PBEsol gives AlLiO$_{4}$Zn$_{2}$ [I$\bar{4}$2m] a formation energy of -2.10 eV per atom.